First-principles data

Calculations on Y3Cu9ZnGa5 in R32 (intermediate defect pair) with HSE06 hybrid DFT yield a DOS near EF (about ±0.4 eV) of 0.388 states/eV per atom.

Calculations on ZrSnS3Se in Cm with HSE06+D3 yield a theoretical smallest direct gap of 1.521 eV.

Calculations on a neutral Ga monovacancy in HfGaS in P4/nmm (24-atom host supercell, chemical potentials taken from the elemental phases) with LDA+SOC (remark: doubtful: it includes the strain energy of another functional's geometry) yield a defect formation enthalpy ΔHf of 1.85 eV.

Calculations on CoPt2Cu4 in Immm with r2SCAN meta-GGA yield a ΔHf of -0.07 eV per atom.

With r2SCAN meta-GGA, we obtain for the (100) surface of stetindite (cerium(IV) silicate) (10.5 Å thick) a mean nearest-neighbor separation of 1.733 Å, a slab thickness between the outermost nuclei of 9.315 Å and a separation of the closest pair of atoms of 1.622 Å.

Calculations on Ti replacing Fe in LiLa2FeO6 in R-3 (1 of 4 replaced) with EV93 (remark: not the ground state) yield a maximum local spin moment of 2.378 μ_B.

With HISS, we obtain for a neutral F vacancy (site 3 of 3) in K2H2FeOF5 in C2/c (44-atom cell) a theoretical largest eigenvalue gap in the neighborhood of the Fermi level of 1.403 eV, a theoretical E_LUMO − E_HOMO of 1.249 eV, a net spin magnetic moment per cell of 19 μ_B and a maximum local spin moment of 4.304 μ_B.

With HSE06 hybrid DFT, we obtain for cuprous oxide in P43212 a theoretical band-gap energy of 1.16 eV. In the lab, Cu2O (phase not stated) shows a band gap of 2.1 eV (direct, formed by oxidation in air at 1000-1030 C).

Calculations on TaAl6 in I4/mmm with EAM (force field) (remark: doubtful: it relaxed to a cell whose proportions differ from the given one's by over 8%) yield a lowest zone-centre optic mode frequency (negative when imaginary) of 42.23 1/cm.

With HSE06 hybrid DFT, we obtain for a neutral Rh-on-Cu antisite (site 1 of 3) in Mg4RhCu3 in P4/mmm (32-atom host supercell, chemical potentials taken from the elemental phases) (remark: doubtful: it includes the strain energy of another functional's geometry) a defect formation enthalpy ΔHf of -1.34 eV.

With DFT-LDA, we obtain for K2Mg2CuAgSe4 in P-1 (remark: doubtful) a directionally averaged hole effective mass (harmonic mean) of 0.786 m_e.

Calculations on a neutral In-on-Te antisite (next to 1 Ga and 5 In) in In5Ga3Te8 in I4/mmm (32-atom cell) with OFR2 yield a DOS near EF (about ±0.4 eV) of 0.408 states/eV per atom.

With HISS, we obtain for the (101) surface of MgMo4Ir5 in P4/mmm (11.0 Å thick) (remark: doubtful: it includes the strain energy of another functional's geometry) a surface energy of 3.25 J/m².

Calculations on the (100) surface of BaAlSiF in P4/nmm (4.2 Å thick) with HSE06 hybrid DFT yield a theoretical smallest direct gap of 1.085 eV.

With HSE06 hybrid DFT, we obtain for the (100) surface of AlBP2 in Pmn21 (5.2 Å thick) an electron affinity (EA) of 4.68 eV.

Calculations on a neutral N monovacancy (site 2 of 2) in Sc4InN3 in P63/mmc (48-atom host supercell) with r2SCAN+SOC yield a DOS near EF (about ±0.4 eV) of 0.295 states/eV per atom.